Compound & Space group & Case & Theory & Remark & Result \\
\hline
ordered Sb$_{2}$S$_{1.5}$Se$_{1.5}$ & - & ultrathin sheet, biaxial strain ε$_{∥}$ = -1% & DFT (LDA) & doubtful & CBM depth below vacuum 4.53 eV \\
RuCo$_{2}$Ni$_{2}$Si$_{10}$ & No. 107 & - & SevenNet-0 (machine-learned potential) & - & lowest zone-center optical phonon frequency (negative if imaginary) 47.43 cm⁻¹ \\
cubic perovskite CsGeI$_{3}$ & - & - & CHGNet 0.3.0 (machine-learned potential) & - & compression modulus 20 GPa \\
ordered Hf$_{0.5}$Ti$_{0.5}$O$_{2}$ & No. 11 & - & DFT-PBE & - & V/N 10.8 Å^3/atom \\
RbNaTa$_{2}$O$_{6}$ & No. 123 & - & DFT-PBE & doubtful & directional harmonic mean hole mass ⟨1/m$_{h}$*⟩⁻¹ 1.573 m_0 \\
Mg$_{2}$ZrSnS$_{6}$ & No. 146 & - & DFT-PBE & - & density 3.462 g/cc; average nearest-neighbor distance 2.543 angstrom; unit-cell edge length a 6.510 angstrom; lattice constant c 17.68 angstrom; mean Sn-site bond distance (CN = 6) 2.603 angstrom \\
Sn3S4Se2 & P-3m1 & - & DFT (LDA) & - & directional harmonic mean hole mass ⟨1/m$_{h}$*⟩⁻¹ 0.601 m_0 \\
HfTi3Si8 & Amm2 & -2% biaxial strain in the (100) plane & DFT-PBEsol & - & V/N 14.1 Å^3/atom \\
Fe$_{2}$Co$_{3}$Ni$_{2}$ & No. 107 & [110] axis strained uniaxially by +1.2% & PET-OMat-S (machine-learned potential) & - & E(ε) − E(0) 0.364 meV atom⁻¹; uniaxial stress (+ tensile, − compressive) 0.883 GPa \\
Si$_{4}$C$_{3}$Ge & No. 6 & - & DFT-PBEsol & - & V/N 12.5 Å^3/atom \\
KZnSb & P63mc & on the lattice of KSnSb & DFT-PBEsol & without LO-TO splitting & highest Γ-point phonon frequency 225 cm⁻¹ \\
YSc$_{2}$InN$_{4}$ & No. 119 & - & DFT-PBEsol & - & lowest zone-center optical phonon frequency (negative if imaginary) 136.9 cm⁻¹ \\